{"formula": "cubic Lu4Rh7Ge6", "sg": "Im-3m", "case": "point defect Lu_i×, 34-atom host supercell", "xc": "PBEsol", "N(E) within ~0.4 eV of E_F [states/eV per atom]": 0.353}
{"formula": "monoclinic MnFe7Pd6Ni2", "sg": "C2", "xc": "r2SCAN", "magnetic moment per atom [μB per atom]": 1.82}